{"compound": "Sr3Sc(BO3)3", "space_group": "R-3", "method": "r²SCAN", "band center of the strongest IR absorption [cm⁻¹]": 1196, "intensity of the strongest IR band [km/mol]": 3781, "IR intensity summed over all modes [km/mol]": 12958, "highest polar LO phonon frequency [cm⁻¹]": 1350}